Relaxed structures from a DFT study of an O vacancy near the interface of amorphous La2O3 on amorphous HfO2

They can include metastable forms and reference structures, such as a clean host or a free molecule. Learned potentials proposed many of the starting structures, and made any amorphous part.

A periodic cell (Hf40La36O133, charge +2), relaxed in HSE06:
209
Lattice="11 0 0 0 11 0 0 0 24.8596" pbc="T T T"
La 1.991 9.14 0.113
La 1.201 4.665 0.349
O 4.463 6.165 0.294
O 8.323 2.194 0.394
Hf 9.678 7.097 0.356
O 0.595 7.352 0.862
O 0.753 10.816 0.895
La 7.623 10.519 0.952
La 4.392 1.935 1.129
O 0.344 2.989 1.515
La 7.59 4.375 1.521
O 8.874 8.487 1.472
O 5.929 8.602 1.557
O 9.538 5.588 1.703
O 2.906 8.522 2.059
O 6.034 0.598 2.28
O 3.763 3.779 2.382
La 4.028 5.981 2.846
La 0.772 0.773 2.993
O 6.371 5.731 3.064
O 3.267 0.816 3.159
La 4.569 9.766 3.215
La 0.779 7.95 3.306
O 9.485 0.173 3.412
La 7.703 7.704 3.452
O 8.147 3.501 3.574
La 10.628 4.258 3.706
O 1.578 5.87 3.74
La 7.567 1.266 4.02
La 3.469 2.761 4.54
O 9.745 7.836 4.488
O 6.578 9.379 4.504
O 1.086 9.985 4.471
O 0.99 2.564 4.553
O 4.258 4.938 5.028
O 3.862 8.226 5.006
O 5.774 2.284 5.292
La 6.566 4.542 5.283
La 9.869 10.072 5.657
O 7.313 6.676 5.821
O 10.075 4.371 5.875
O 8.437 0.87 6.183
La 2.67 10.502 6.197
La 2.59 6.408 6.296
La 5.661 8.262 6.525
La 9.585 6.545 6.649
O 0.659 7.582 6.599
O 2.834 1.945 6.765
La 0.495 2.635 6.916
O 5.112 10.502 7.147
O 0.574 10.904 7.138
La 6.586 1.262 7.423
O 1.691 4.543 7.639
O 9.166 8.817 7.65
O 4.308 5.903 7.845
O 3.027 8.84 7.814
O 6.42 3.586 7.934
La 3.928 3.544 8.2
La 0.642 8.931 8.49
O 9.552 5.824 8.947
O 5.881 8.152 9.09
O 0.372 2.45 9.385
La 4.346 10.043 9.363
O 7.414 0.258 9.572
O 4.472 1.432 9.616
La 7.628 4.756 9.588
La 8.014 8.989 9.626
La 0.649 5.024 9.819
La 4.027 6.686 9.927
O 1.742 7.133 9.951
O 2.071 10.412 10.027
La 9.689 0.941 10.268
O 2.905 4.134 10.276
O 10.228 9.582 10.404
La 2.147 1.532 10.62
O 8.585 3.022 10.6
O 5.81 4.093 11.243
La 6.221 1.828 11.328
O 3.913 8.609 11.523
La 1.336 8.793 11.682
O 7.974 5.675 11.889
O 7.52 9.358 12.142
O 0.121 1.424 12.212
O 4.455 5.963 12.333
O 10.837 7.07 12.307
O 8.462 1.043 12.411
O 0.889 4.603 12.39
O 3.781 1.706 12.454
La 3.192 4.013 12.608
La 9.546 3.309 12.808
Hf 6.358 5.126 12.928
La 8.71 7.565 13.005
O 1.986 10.569 13.237
Hf 4.258 7.768 13.283
O 7.263 3.297 13.423
O 2.277 7.438 13.546
O 5.943 0.832 13.642
Hf 7.762 10.671 13.578
O 6.229 7.178 13.667
Hf 0.759 6.153 13.791
Hf 3.586 0.438 14.034
Hf 0.33 0.523 13.99
O 9.857 10.037 14.038
O 5.068 4.11 14.403
O 4.345 9.546 14.374
O 1.976 1.897 14.519
O 10.601 4.626 14.717
O 10.342 2.084 14.843
O 2.305 4.909 14.838
O 7.854 5.817 14.829
Hf 6.454 2.402 15.014
O 10.316 7.292 14.952
O 7.783 8.924 15.056
O 7.826 0.803 15.45
O 4.478 7.133 15.508
Hf 1.048 3.342 15.593
Hf 6.649 7.261 15.728
Hf 9.688 8.982 15.985
O 2.789 10.86 15.971
O 8.079 3.304 16.11
Hf 4.056 4.85 16.082
Hf 9.405 5.519 16.146
O 5.22 0.731 16.166
O 10.994 10.963 16.173
Hf 3.95 9.066 16.348
Hf 9.413 1.48 16.733
O 2.84 3.283 16.689
O 5.348 3.154 16.779
O 8.57 7.27 16.948
O 5.873 8.884 16.934
O 0.226 5.868 17.009
O 10.823 2.968 17.195
O 5.913 5.619 17.209
Hf 6.78 10.803 17.186
O 2.281 8.381 17.27
Hf 3.74 1.578 17.39
O 8.736 10.361 17.359
O 3.324 5.954 17.624
Hf 1.452 10.317 17.558
O 10.823 8.959 17.718
Hf 7.041 3.715 17.839
O 7.579 1.64 17.943
O 8.696 4.91 18.023
O 1.838 1.327 18.13
O 3.658 10.4 18.172
Hf 1.425 6.574 18.326
O 9.961 1.101 18.895
O 1.464 4.521 19.031
Hf 4.816 6.204 18.973
O 6.274 10.357 19.066
O 4.641 1.688 19.191
Hf 0.599 2.692 19.158
Hf 8.922 6.501 19.227
O 8.506 8.467 19.258
Hf 9.824 10 19.275
O 6.856 6.498 19.643
O 0.865 10.368 19.561
O 10.888 6.961 19.708
O 7.091 3.297 19.808
O 4.504 4.489 19.823
O 4.8 7.976 19.978
Hf 4.475 10.742 20.006
O 2.816 6.596 20.104
Hf 6.706 8.595 20.165
O 9.983 3.244 20.335
Hf 8.467 1.828 20.474
O 1.754 2.615 20.848
O 8.535 10.763 20.799
Hf 5.308 2.834 20.856
Hf 2.468 4.663 20.865
O 3.117 9.604 21.064
O 10.346 9.107 21.243
O 9.082 5.842 21.269
O 5.717 9.893 21.439
O 0.672 5.193 21.517
Hf 1.206 9.937 21.467
O 4.156 1.03 21.668
O 6.739 1.663 21.701
Hf 3.642 7.645 21.833
O 7.597 7.938 21.809
Hf 10.848 7.015 21.95
O 3.761 3.481 22.051
Hf 10.152 4.03 22.303
O 6.135 4.239 22.295
O 9.115 2.171 22.419
O 1.563 8.114 22.415
Hf 7.375 5.937 22.501
O 3.027 5.843 22.592
Hf 8.609 9.55 22.569
O 1.119 0.42 22.693
O 5.404 6.697 22.665
Hf 2.498 2.004 22.837
Hf 5.043 10.716 23.17
O 0.661 3.099 23.389
O 8.416 4.38 23.399
O 9.744 8.077 23.387
Hf 7.287 2.562 23.568
Hf 4.525 4.767 23.643
O 4.127 8.83 23.645
O 10.623 5.722 23.66
O 6.731 9.438 23.84
O 9.088 10.737 23.994
O 3.405 0.593 24.136
O 6.093 0.979 24.256
O 3.09 3.4 24.387
O 7.439 6.618 24.44
La 10.513 1.405 24.613
Hf 5.711 7.75 24.647
O 5.888 3.628 24.779

A periodic cell (Hf40La36O133, charge +1, net moment 1 μB), relaxed in HSE06:
209
Lattice="11 0 0 0 11 0 0 0 24.8596" pbc="T T T"
La 1.999 9.171 0.109
La 1.199 4.68 0.302
O 4.461 6.168 0.303
Hf 9.676 7.123 0.345
O 8.316 2.183 0.36
O 0.594 7.388 0.851
La 7.615 10.54 0.908
O 0.747 10.84 0.886
La 4.407 1.944 1.102
O 0.332 3.015 1.496
La 7.613 4.361 1.482
O 8.877 8.518 1.465
O 5.931 8.605 1.563
O 9.533 5.624 1.709
O 2.906 8.548 2.058
O 6.041 0.605 2.262
O 3.78 3.774 2.383
La 4.04 5.973 2.834
La 0.779 0.787 2.983
O 6.386 5.726 3.05
O 3.274 0.818 3.163
La 4.578 9.773 3.213
La 0.782 7.962 3.292
O 9.512 0.189 3.447
La 7.713 7.706 3.431
O 8.158 3.489 3.55
La 10.636 4.272 3.688
O 1.586 5.886 3.738
La 7.575 1.259 4.016
O 1.001 2.583 4.54
La 3.481 2.761 4.536
O 9.75 7.842 4.487
O 6.592 9.381 4.5
O 1.093 9.991 4.466
O 4.271 4.944 5.022
O 3.872 8.241 5.018
O 5.788 2.284 5.287
La 6.583 4.544 5.255
La 9.877 10.074 5.66
O 7.318 6.674 5.813
O 10.071 4.381 5.86
O 8.433 0.867 6.191
La 2.672 10.501 6.197
La 2.595 6.414 6.3
La 5.677 8.269 6.524
O 0.659 7.585 6.612
La 9.586 6.548 6.655
O 2.835 1.954 6.757
La 0.5 2.65 6.91
O 5.11 10.505 7.138
O 0.577 10.904 7.138
La 6.581 1.265 7.426
O 1.688 4.549 7.636
O 9.152 8.811 7.66
O 3.027 8.847 7.823
O 6.423 3.586 7.942
O 4.299 5.906 7.855
La 3.922 3.545 8.215
La 0.645 8.937 8.505
O 9.54 5.82 8.957
O 5.885 8.155 9.095
O 0.351 2.459 9.373
La 4.348 10.056 9.368
O 7.379 0.232 9.585
O 4.463 1.439 9.593
La 7.617 4.747 9.602
La 8.019 8.983 9.647
La 0.645 5.029 9.842
La 4.021 6.702 9.938
O 1.736 7.138 9.955
O 2.073 10.421 10.03
La 9.668 0.957 10.269
O 2.888 4.114 10.286
O 10.222 9.607 10.396
La 2.115 1.539 10.639
O 8.534 2.998 10.611
O 5.8 4.102 11.232
La 6.188 1.821 11.341
O 3.917 8.624 11.529
La 1.349 8.819 11.705
O 8.019 5.599 11.958
O 0.05 1.427 12.199
O 7.52 9.303 12.207
O 4.465 5.976 12.317
O 10.821 7.1 12.313
O 8.396 1.025 12.42
O 3.789 1.717 12.403
O 0.905 4.637 12.372
La 3.189 4.016 12.634
La 9.445 3.287 12.867
Hf 6.333 5.1 12.94
La 8.707 7.521 13.052
O 1.945 10.585 13.249
Hf 4.265 7.772 13.3
O 7.146 3.224 13.431
O 2.279 7.426 13.521
Hf 7.756 10.656 13.608
O 5.882 0.735 13.67
O 6.247 7.167 13.689
Hf 0.758 6.151 13.778
Hf 0.311 0.528 13.995
Hf 3.635 0.492 14.027
O 9.777 10.006 14.071
O 1.88 1.932 14.445
O 5.065 4.235 14.437
O 4.33 9.539 14.396
O 10.581 4.628 14.689
O 2.282 4.911 14.83
O 10.282 2.07 14.857
O 7.866 5.798 14.863
Hf 6.332 2.295 15.043
O 10.301 7.303 14.964
O 7.641 9.037 15.336
O 7.794 0.763 15.5
O 4.447 7.114 15.464
Hf 1.024 3.341 15.582
Hf 6.578 7.143 15.763
Hf 9.732 8.997 16.029
O 2.848 10.932 15.989
O 8.028 3.236 16.105
Hf 4.008 4.823 16.09
O 0.047 10.903 16.123
Hf 9.437 5.529 16.163
O 5.359 0.463 16.388
Hf 3.94 9.074 16.361
O 2.802 3.276 16.681
Hf 9.373 1.504 16.772
O 5.337 3.07 16.804
O 0.272 5.849 16.972
O 8.615 7.26 16.991
Hf 6.865 10.383 17.035
O 5.781 8.601 17.114
O 10.813 2.975 17.195
O 5.89 5.583 17.173
O 2.256 8.389 17.174
Hf 3.779 1.528 17.274
O 8.844 10.422 17.414
O 3.322 5.997 17.615
Hf 1.47 10.334 17.56
O 10.856 8.939 17.73
Hf 7.054 3.695 17.833
O 8.703 4.909 18.006
O 1.875 1.324 18.128
O 7.822 1.78 18.165
O 3.613 10.331 18.209
Hf 1.42 6.587 18.323
O 10.122 1.067 18.933
O 1.471 4.549 19.025
Hf 4.814 6.242 18.956
O 6.293 10.32 18.975
Hf 0.634 2.681 19.135
O 4.652 1.694 19.169
Hf 8.906 6.514 19.199
O 8.52 8.492 19.247
Hf 9.877 10.005 19.311
O 6.852 6.532 19.577
O 0.939 10.294 19.569
O 10.869 6.968 19.697
O 7.054 3.425 19.832
O 4.48 4.541 19.822
Hf 4.514 10.779 19.958
O 2.786 6.637 20.1
O 4.808 7.956 20.056
Hf 6.71 8.613 20.138
Hf 8.45 1.863 20.329
O 9.983 3.259 20.291
O 1.764 2.638 20.844
Hf 5.298 2.856 20.813
O 8.551 10.791 20.767
Hf 2.464 4.687 20.854
O 3.182 9.648 21.137
O 9.072 5.843 21.267
O 10.364 9.131 21.261
O 5.784 9.96 21.401
O 0.666 5.211 21.511
Hf 1.252 9.941 21.481
O 6.752 1.693 21.625
O 4.162 1.056 21.659
Hf 3.645 7.647 21.844
O 7.591 7.942 21.789
Hf 10.837 7.026 21.941
O 3.77 3.508 22.041
Hf 10.135 4.032 22.264
O 6.149 4.244 22.31
O 9.112 2.2 22.393
O 1.565 8.121 22.423
Hf 7.385 5.947 22.516
Hf 8.597 9.573 22.53
O 3.023 5.849 22.599
O 1.127 0.442 22.685
O 5.41 6.689 22.689
Hf 2.513 2.019 22.816
Hf 5.03 10.715 23.129
O 0.662 3.121 23.367
O 8.426 4.394 23.417
O 9.709 8.076 23.368
Hf 7.299 2.57 23.499
Hf 4.537 4.77 23.636
O 4.135 8.827 23.647
O 10.623 5.742 23.656
O 6.724 9.438 23.829
O 9.097 10.736 23.966
O 3.406 0.591 24.128
O 6.095 0.987 24.196
O 3.094 3.399 24.379
O 7.444 6.626 24.457
La 10.507 1.425 24.574
Hf 5.71 7.752 24.652
O 5.887 3.627 24.778

A periodic cell (Hf40La36O133), relaxed in HSE06:
209
Lattice="11 0 0 0 11 0 0 0 24.8596" pbc="T T T"
La 1.99 9.185 0.099
La 1.201 4.695 0.286
O 4.458 6.174 0.303
Hf 9.671 7.134 0.34
O 8.308 2.189 0.36
O 0.59 7.399 0.853
La 7.607 10.549 0.894
O 0.741 10.855 0.881
La 4.407 1.951 1.092
O 0.328 3.032 1.493
La 7.614 4.361 1.479
O 8.874 8.531 1.461
O 5.929 8.605 1.564
O 9.519 5.645 1.718
O 2.899 8.568 2.052
O 6.038 0.607 2.261
O 3.794 3.771 2.389
La 4.045 5.971 2.836
La 0.783 0.787 2.983
O 6.389 5.726 3.051
O 3.274 0.818 3.167
La 4.58 9.775 3.21
La 0.789 7.957 3.291
La 7.72 7.703 3.424
O 9.523 0.195 3.46
O 8.16 3.486 3.551
La 10.641 4.27 3.685
O 1.588 5.878 3.717
La 7.578 1.255 4.016
O 1.006 2.583 4.539
La 3.485 2.76 4.541
O 9.754 7.841 4.485
O 6.601 9.381 4.498
O 1.098 9.988 4.464
O 4.275 4.947 5.024
O 3.882 8.235 5.01
O 5.791 2.278 5.281
La 6.583 4.539 5.265
La 9.882 10.069 5.665
O 7.323 6.669 5.815
O 10.079 4.377 5.861
O 8.428 0.857 6.191
La 2.675 10.495 6.198
La 2.611 6.413 6.33
La 5.686 8.271 6.523
O 0.666 7.579 6.61
La 9.594 6.543 6.66
O 2.841 1.946 6.755
La 0.509 2.652 6.921
O 5.111 10.498 7.131
O 0.582 10.89 7.137
La 6.578 1.26 7.43
O 1.7 4.538 7.643
O 9.154 8.801 7.662
O 3.033 8.831 7.811
O 6.434 3.58 7.925
O 4.306 5.887 7.874
La 3.917 3.526 8.247
La 0.651 8.926 8.515
O 9.557 5.815 8.956
O 5.892 8.152 9.093
O 0.351 2.442 9.373
La 4.348 10.048 9.373
O 7.38 0.221 9.581
O 4.48 1.425 9.576
La 7.627 4.742 9.599
La 8.026 8.978 9.661
La 0.651 5.02 9.882
O 1.752 7.12 9.947
La 4.038 6.688 9.963
O 2.082 10.408 10.019
La 9.662 0.96 10.281
O 2.87 4.065 10.311
O 10.226 9.609 10.388
O 8.529 2.993 10.617
La 2.094 1.515 10.69
O 5.798 4.125 11.185
La 6.183 1.823 11.333
O 3.925 8.608 11.53
La 1.369 8.815 11.721
O 8.021 5.604 11.947
O 0.018 1.44 12.206
O 7.528 9.301 12.219
O 4.454 5.967 12.32
O 10.828 7.092 12.305
O 8.371 1.024 12.426
O 3.806 1.724 12.377
O 0.911 4.635 12.382
La 3.184 3.998 12.678
La 9.416 3.264 12.908
Hf 6.324 5.107 12.914
La 8.715 7.515 13.069
O 1.928 10.608 13.199
Hf 4.27 7.768 13.323
O 7.087 3.212 13.397
O 2.281 7.419 13.523
O 5.867 0.697 13.642
Hf 7.755 10.653 13.624
O 6.257 7.158 13.681
Hf 0.753 6.154 13.79
Hf 0.334 0.52 14.007
Hf 3.698 0.527 14.034
O 9.754 10.009 14.071
O 1.842 1.963 14.423
O 4.333 9.532 14.387
O 5.097 4.312 14.461
O 10.585 4.614 14.694
O 2.281 4.918 14.84
O 10.251 2.043 14.874
O 7.891 5.795 14.862
O 10.326 7.316 14.95
Hf 6.215 2.284 14.995
O 7.654 9.005 15.362
O 7.713 0.784 15.532
O 4.469 7.129 15.469
Hf 1.026 3.345 15.596
Hf 6.58 7.108 15.767
Hf 9.768 8.979 16.023
O 2.815 10.916 15.961
O 8.109 3.31 16.137
Hf 4 4.81 16.103
O 0.075 10.836 16.085
Hf 9.408 5.424 16.2
O 5.285 0.185 16.448
Hf 3.997 9.131 16.372
O 2.78 3.307 16.711
Hf 9.339 1.534 16.766
O 5.359 3.01 16.817
O 0.248 5.857 16.976
O 8.634 7.203 17.01
Hf 6.896 10.304 17.053
Hf 3.777 1.505 17.158
O 10.781 3.013 17.194
O 5.889 5.549 17.178
O 2.296 8.396 17.17
O 5.813 8.516 17.179
O 8.885 10.443 17.396
Hf 1.482 10.321 17.547
O 3.319 6.001 17.612
O 10.873 8.912 17.744
Hf 7.053 3.677 17.836
O 1.85 1.334 18.065
O 8.704 4.892 18.075
O 7.813 1.783 18.178
O 3.572 10.337 18.236
Hf 1.413 6.617 18.3
O 10.116 1.089 18.925
Hf 4.817 6.26 18.94
O 1.464 4.563 19.023
O 6.295 10.32 18.987
Hf 0.648 2.682 19.111
O 4.669 1.707 19.154
Hf 8.906 6.545 19.176
O 8.499 8.531 19.222
Hf 9.877 10.031 19.297
O 6.854 6.546 19.585
O 0.931 10.323 19.566
O 10.866 6.979 19.703
O 7.056 3.44 19.844
O 4.482 4.567 19.823
Hf 4.515 10.812 19.936
O 2.768 6.656 20.095
O 4.801 7.955 20.066
Hf 6.699 8.618 20.14
Hf 8.454 1.883 20.326
O 9.998 3.258 20.301
O 1.772 2.643 20.83
Hf 5.289 2.859 20.787
Hf 2.461 4.702 20.836
O 8.567 10.814 20.769
O 3.184 9.668 21.145
O 9.076 5.851 21.275
O 10.362 9.138 21.252
O 5.779 9.969 21.401
O 0.67 5.221 21.52
Hf 1.252 9.956 21.47
O 6.746 1.705 21.625
O 4.157 1.071 21.659
Hf 3.637 7.66 21.835
O 7.601 7.956 21.788
Hf 10.834 7.036 21.929
O 3.768 3.523 22.031
Hf 10.13 4.045 22.258
O 6.149 4.255 22.315
O 9.105 2.214 22.401
O 1.561 8.134 22.419
Hf 7.386 5.955 22.509
Hf 8.605 9.585 22.518
O 3.023 5.862 22.597
O 1.122 0.454 22.678
O 5.411 6.703 22.69
Hf 2.512 2.031 22.802
Hf 5.022 10.722 23.12
O 0.66 3.132 23.361
O 8.422 4.405 23.423
O 9.719 8.094 23.368
Hf 7.288 2.583 23.489
Hf 4.535 4.782 23.623
O 10.62 5.753 23.663
O 4.13 8.836 23.651
O 6.718 9.447 23.829
O 9.096 10.745 23.963
O 3.398 0.6 24.125
O 6.086 0.995 24.192
O 3.093 3.408 24.373
O 7.446 6.639 24.453
La 10.501 1.441 24.567
Hf 5.706 7.759 24.646
O 5.881 3.636 24.78

A periodic cell (Hf40La36O133), relaxed in HSE06:
209
Lattice="11 0 0 0 11 0 0 0 24.8596" pbc="T T T"
La 1.99 9.176 0.11
La 1.191 4.676 0.302
O 4.434 6.166 0.297
Hf 9.68 7.127 0.347
O 8.295 2.177 0.366
O 0.589 7.402 0.865
La 7.593 10.538 0.895
O 0.743 10.845 0.881
La 4.402 1.941 1.096
O 0.328 3.01 1.498
La 7.62 4.361 1.467
O 8.856 8.517 1.452
O 5.915 8.6 1.564
O 9.542 5.617 1.696
O 2.903 8.562 2.064
O 6.042 0.604 2.267
O 3.783 3.77 2.38
La 4.04 5.961 2.826
La 0.797 0.79 2.979
O 6.393 5.722 3.042
O 3.287 0.825 3.138
La 4.579 9.778 3.223
La 0.809 7.963 3.32
O 9.539 0.197 3.449
La 7.712 7.712 3.425
O 8.177 3.498 3.544
La 10.651 4.262 3.693
O 1.597 5.874 3.726
La 7.604 1.264 3.998
O 1.03 2.582 4.538
La 3.51 2.748 4.544
O 9.751 7.861 4.465
O 6.594 9.379 4.504
O 1.117 10.004 4.466
O 4.287 4.954 5.01
O 3.866 8.264 5.043
La 6.596 4.547 5.24
O 5.817 2.292 5.261
La 9.899 10.079 5.678
O 7.332 6.668 5.808
O 10.101 4.383 5.864
O 8.445 0.869 6.172
La 2.673 10.436 6.225
La 2.62 6.393 6.327
O 0.694 7.627 6.549
La 5.698 8.264 6.545
La 9.619 6.565 6.621
O 2.881 1.942 6.744
La 0.57 2.627 6.915
O 5.081 10.489 7.14
O 0.595 10.868 7.156
La 6.583 1.252 7.403
O 1.716 4.536 7.647
O 9.137 8.825 7.659
O 4.316 5.861 7.883
O 3.047 8.751 7.865
O 6.453 3.528 8
La 3.918 3.518 8.299
La 0.649 8.869 8.546
O 9.618 5.948 8.902
O 5.916 8.189 9.083
O 0.539 2.376 9.345
La 4.347 10.009 9.38
O 7.441 0.299 9.521
La 7.722 4.81 9.581
O 4.43 1.394 9.664
La 8.05 9.02 9.665
La 0.574 4.941 9.889
La 3.95 6.676 9.953
O 1.682 7.119 10.008
O 2.086 10.367 10.045
La 9.724 1.032 10.212
O 2.898 4.139 10.359
O 10.235 9.664 10.376
O 9.132 3.378 10.559
La 2.147 1.453 10.784
O 5.899 4.103 11.139
La 6.116 1.815 11.342
O 3.922 8.608 11.538
O 7.845 5.962 11.749
La 1.329 8.887 11.778
O 8.343 1.2 12.158
O 0.083 1.368 12.227
O 4.456 5.948 12.309
O 7.637 9.563 12.348
O 0.882 4.689 12.391
O 10.781 7.177 12.374
O 3.84 1.778 12.515
La 3.138 4.034 12.722
Hf 6.372 5.168 12.825
La 9.614 3.253 12.882
La 8.662 7.695 13.099
O 2.037 10.745 13.234
Hf 4.249 7.751 13.304
O 7.219 3.346 13.35
O 2.248 7.465 13.528
O 5.991 0.811 13.649
Hf 8.054 10.986 13.646
O 6.237 7.212 13.686
Hf 0.718 6.195 13.798
Hf 3.897 0.463 14.093
Hf 0.432 0.599 14.139
O 9.85 9.898 14.14
O 5.157 4.312 14.44
O 4.374 9.463 14.418
O 9.599 1.54 14.566
O 1.388 2.279 14.616
O 10.588 4.572 14.718
O 7.888 5.835 14.84
O 2.359 5.062 14.867
Hf 6.312 2.477 14.954
O 10.303 7.246 15.027
O 4.457 7.056 15.459
O 7.653 8.959 15.453
O 7.511 0.764 15.671
Hf 6.56 7.125 15.749
Hf 1.124 3.714 15.945
O 2.724 10.934 15.913
O 8.069 3.322 16.081
Hf 4.101 4.923 16.079
Hf 9.727 8.934 16.072
O 10.996 0.014 16.194
Hf 9.385 5.439 16.155
Hf 3.954 9.112 16.396
O 5.129 10.995 16.436
Hf 9.292 1.443 16.684
O 5.442 2.96 16.814
O 2.938 3.405 16.775
O 0.385 5.665 16.898
Hf 6.839 10.252 17.028
Hf 3.79 1.515 17.131
O 8.696 7.19 17.057
O 10.696 2.91 17.153
O 5.91 5.546 17.177
O 2.232 8.391 17.174
O 5.747 8.443 17.211
O 8.834 10.426 17.432
O 3.331 6.035 17.623
Hf 1.458 10.367 17.563
O 10.861 8.941 17.745
Hf 7.087 3.643 17.856
O 8.728 4.88 18.046
O 1.858 1.388 18.056
O 7.889 1.809 18.206
O 3.505 10.329 18.249
Hf 1.425 6.608 18.294
O 1.444 4.5 18.99
Hf 4.825 6.25 18.953
O 6.252 10.299 18.973
O 10.115 1.049 19.082
O 4.678 1.693 19.142
Hf 0.589 2.628 19.155
Hf 8.883 6.514 19.189
O 8.484 8.501 19.241
Hf 9.858 10.007 19.328
O 6.841 6.523 19.598
O 10.856 6.943 19.649
O 0.932 10.311 19.576
O 4.463 4.557 19.827
O 7.046 3.43 19.864
Hf 4.485 10.806 19.933
O 2.719 6.638 20.073
O 4.787 7.922 20.096
Hf 6.683 8.617 20.148
Hf 8.447 1.858 20.345
O 9.953 3.282 20.314
O 1.727 2.617 20.842
Hf 5.278 2.845 20.788
Hf 2.442 4.674 20.815
O 8.506 10.759 20.79
O 3.166 9.65 21.147
O 9.069 5.855 21.289
O 10.355 9.109 21.251
O 5.748 9.962 21.394
O 0.653 5.2 21.5
Hf 1.241 9.941 21.48
O 6.725 1.689 21.64
O 4.134 1.06 21.652
Hf 3.62 7.646 21.846
O 7.569 7.941 21.799
Hf 10.829 7.014 21.932
O 3.743 3.504 22.022
Hf 10.119 4.031 22.27
O 6.131 4.242 22.316
O 9.099 2.193 22.415
O 1.55 8.118 22.428
Hf 7.369 5.944 22.516
Hf 8.584 9.559 22.534
O 3.009 5.84 22.574
O 1.108 0.438 22.689
O 5.393 6.685 22.701
Hf 2.495 2.017 22.812
Hf 5.01 10.715 23.116
O 0.648 3.118 23.372
O 8.411 4.393 23.425
O 9.707 8.065 23.365
Hf 7.274 2.57 23.495
Hf 4.518 4.769 23.618
O 4.12 8.824 23.645
O 10.629 5.741 23.659
O 6.705 9.437 23.826
O 9.091 10.721 23.973
O 3.389 0.589 24.123
O 6.075 0.982 24.199
O 3.082 3.395 24.372
O 7.429 6.623 24.459
La 10.488 1.422 24.575
Hf 5.694 7.746 24.649
O 5.872 3.631 24.779
